1. θ-tantalum(III) nitride, under uniaxial strain of +0.75% in the [1-100] direction: GGA-PBEsol lattice constant a 2.939 Å, c-axis length 2.868 Å, mass density 15.16 g/cc, mean nearest-neighbor separation 2.216 Å, shortest Ta–X distance (X in the first shell) 2.216 Å, largest Ta–ligand distance in the first coordination shell 2.224 Å; vs lab value: unstrained TaN (WC type, P-6m2): a = 2.936, c = 2.886 Å; unstrained TaN (phase not stated): density = 14.1 g/cm³ (X-ray density)
2. TiTaAg2 in P-6m2: r²SCAN enthalpy of formation 0.3 eV/atom
3. TiTaCu2 in P-6m2: PET-OMAD-S (machine-learned potential) (remark: without LO-TO splitting) maximum zone-center phonon frequency (no LO-TO splitting) 234 cm^-1
4. NaInSe2 in R-3m, biaxial ε∥ = -2.4%, (0001) plane: r2SCAN+D3(BJ) computed band gap 1.4 eV
5. GaP (gallium monophosphide), biaxial ε∥ = +1.6%, (001) plane: GGA-PBE computed band gap 1.3 eV; vs lab value: unstrained GaP (zincblende, F-43m): band gap = 2.27 eV (300 K)
6. ScGaAl2N4 in P-42m, biaxial ε∥ = +2.4%, (001) plane: HSE06 computed band gap 4.2 eV
7. Ta3TiC4 in P4/mmm: GGA-PBEsol computed band gap 0.0 eV
8. AsAlNSb in R3m: GGA-PBEsol average volume per atom 20 Å³/atom
9. In2GaN3 in P-3m1: HSE03 computed band gap 1.3 eV
10. HfWAlC in P-6m2: r²SCAN lattice constant a 3.119 Å, c-axis length 13.87 Å, mass density 11.41 g/cc, mean nearest-neighbor separation 2.344 Å
11. Cd2SSe in P3m1: GLLB-SC computed band gap 1.8 eV
12. HfScB4 in Pmmm: LDA N(E) within ~0.4 eV of EF 0.197 states/eV per atom
13. ZnS (zinc monosulfide) in F-43m, in the ZnSe lattice: HSE06 computed minimum direct energy gap 2.746 eV; vs lab value: unstrained ZnS (β, zincblende, F-43m): band gap = 3.84 eV
14. rock-salt lead monotelluride in Fm-3m, biaxial ε∥ = +1%, (001) plane: GW (G0W0 from PBE) computed band gap 1.1 eV; vs lab value: unstrained PbTe (NaCl type, Fm-3m): band gap = 0.29 eV (at L)
15. Sc3AlN4 in I4/mmm, biaxial ε∥ = -1%, (001) plane: GGA-PBEsol elastic stiffness coefficient c33 416.7 GPa, elastic stiffness coefficient c44 182.0 GPa, E_strain 3.229 meV atom⁻¹, average in-plane stress (σxx + σyy)/2 (tensile > 0) -4.776 GPa, ν (Hill average) 0.202, longitudinal sound speed in the polycrystalline material 10.31 km/s
16. TaPt2Ga in Fm-3m: GGA-PBEsol mass density 16.85 g/cc, mean nearest-neighbor separation 2.737 Å, lattice constant a 6.321 Å, ⟨d⟩ from the Pt site to its 8 NNs 2.737 Å